DFT results

L10 MnGa [P4/mmm] was studied in DFT (r2SCAN), where its density of states N(E) averaged over approximately EF ± 0.2 eV equals 0.433 states/eV per atom, its avg. Fermi velocity vF equals 5.982 10⁵ m/s, its DOS spin polarization near EF equals -29.22 % and its max. atomic spin moment ms equals 2.932 μB. Within DFT-PBEsol, monoclinic CuIn4 [C2/m] (external pressure of 1.5 GPa) is found to have a density of states N(E) averaged over approximately EF ± 0.2 eV of 0.431 states/eV per atom. D022 TiAl3 (under uniaxial strain of -1.6% in the [110] direction) was studied in DFT-PBE, where its density of states N(E) averaged over approximately EF ± 0.2 eV equals 0.425 states/eV per atom, its avg. Fermi velocity vF equals 4.719 10⁵ m/s, its E(ε) − E(0) equals 3.541 meV per atom and its uniaxial stress (tension positive) equals -4.387 GPa. orthorhombic HfTaTiN3 [Imm2] was studied in DFT-PBE, where its density of states N(E) averaged over approximately EF ± 0.2 eV equals 0.360 states/eV per atom. Within PBE+D3(BJ), hexagonal VSSe [P6_3mc] is found to have a density of states N(E) averaged over approximately EF ± 0.2 eV of 0.771 states/eV per atom. Within DFT (r2SCAN), orthorhombic Ni2GaSb [Pmn2_1] (+3.6% equibiaxial strain in (001), other strain components zero) is found to have a density of states N(E) averaged over approximately EF ± 0.2 eV of 0.329 states/eV per atom. Within DFT-PBEsol, monoclinic GaAl2 [C2/c] (external pressure of 16 GPa) is found to have a density of states N(E) averaged over approximately EF ± 0.2 eV of 0.344 states/eV per atom. Within DFT-PBEsol, monoclinic InGa3N3As [Cm] is found to have a density of states N(E) averaged over approximately EF ± 0.2 eV of 0.080 states/eV per atom. Within PBE+D3(BJ), trigonal ZrTe2 [P-3m1] (biaxially strained by -0.75% in the (0001) plane) is found to have a density of states N(E) averaged over approximately EF ± 0.2 eV of 0.347 states/eV per atom, an avg. Fermi velocity vF of 5.542 10⁵ m/s, an E(ε) − E(0) of 0.880 meV per atom and a ⟨σ∥⟩ (tension positive) of -0.656 GPa. rhombohedral GaTaCGe [R3m] (at the lattice parameters of GaVCGe) was studied in RPBE, where its density of states N(E) averaged over approximately EF ± 0.2 eV equals 0.381 states/eV per atom and its avg. Fermi velocity vF equals 7.089 10⁵ m/s. Within DFT-PBEsol, rhombohedral ZnGeAs2 [R3m] (under +1.8% shear between [1-100] and [0001]) (remark: doubtful: the k-mesh, or the interpolation on it, may be too coarse) is found to have a density of states N(E) averaged over approximately EF ± 0.2 eV of 0.159 states/eV per atom and an avg. Fermi velocity vF of 4.850 10⁵ m/s. Within DFT-PBEsol, hexagonal Ni2Au2CdGe [P-6m2] is found to have a density of states N(E) averaged over approximately EF ± 0.2 eV of 0.629 states/eV per atom. Within LDA (VWN), AlB2-type HfB2 [P6/mmm] (-1.6% uniaxial strain along [0001]) is found to have a density of states N(E) averaged over approximately EF ± 0.2 eV of 0.103 states/eV per atom. monoclinic Ta2PtNiSi4 [Pm] was studied in DFT-PBEsol, where its density of states N(E) averaged over approximately EF ± 0.2 eV equals 0.505 states/eV per atom. Ni6MgAlC2 [P4/mmm] was studied in DFT-PBE, where its density of states N(E) averaged over approximately EF ± 0.2 eV equals 0.554 states/eV per atom. rock-salt NbN was studied in DFT (r2SCAN), where its density of states N(E) averaged over approximately EF ± 0.2 eV equals 0.474 states/eV per atom. orthorhombic TaAl [Cmmm] was studied in DFT-PBE, where its density of states N(E) averaged over approximately EF ± 0.2 eV equals 0.376 states/eV per atom and its avg. Fermi velocity vF equals 5.553 10⁵ m/s. tetragonal Ge3C [P-4m2] (under +2.4% shear between [100] and [001]) was studied in DFT-PBE, where its density of states N(E) averaged over approximately EF ± 0.2 eV equals 0.112 states/eV per atom, its E(ε) − E(0) equals 2.494 meV per atom and its shear stress equals 1.882 GPa. monoclinic Au5Ag [P2/m] (biaxially strained by +1.2% in the (001) plane) was studied in DFT-PBEsol, where its density of states N(E) averaged over approximately EF ± 0.2 eV equals 0.250 states/eV per atom and its ⟨σ∥⟩ (tension positive) equals 2.952 GPa. Within PW91, HfZrN2 [P4/mmm] (+1.6% biaxial strain in the (001) plane) is found to have a density of states N(E) averaged over approximately EF ± 0.2 eV of 0.330 states/eV per atom, an avg. Fermi velocity vF of 9.609 10⁵ m/s, an E(ε) − E(0) of 10.19 meV per atom and a ⟨σ∥⟩ (tension positive) of 8.541 GPa. ThCr2Si2-type BaRu2As2 [I4/mmm] was studied in DFT-PBEsol, where its density of states N(E) averaged over approximately EF ± 0.2 eV equals 0.351 states/eV per atom, its polarization-averaged intraband plasma energy equals 3.008 eV, its ħω_p,ab equals 3.201 eV, its Drude plasma energy ħω_p along the c axis equals 2.578 eV, its product of resistivity and electron mean free path, averaged over directions equals 26.17 10⁻¹⁶ Ω m² and its basal-plane resistivity scaling figure of merit (ρ0λ) equals 24.09 10⁻¹⁶ Ω m². tetragonal NbGa3 [I4/mmm] was studied in DFT-PBE, where its density of states N(E) averaged over approximately EF ± 0.2 eV equals 0.165 states/eV per atom and its avg. Fermi velocity vF equals 3.342 10⁵ m/s. tetragonal Ba2TaIrO6 [P4/mmm] (biaxially strained by +3% in the (001) plane) was studied in DFT-PBEsol, where its density of states N(E) averaged over approximately EF ± 0.2 eV equals 0.360 states/eV per atom, its E(ε) − E(0) equals 28.18 meV per atom and its ⟨σ∥⟩ (tension positive) equals 10.57 GPa. Within DFT-PBE, trigonal SnCd3O4 [P3m1] is found to have a density of states N(E) averaged over approximately EF ± 0.2 eV of 0.153 states/eV per atom.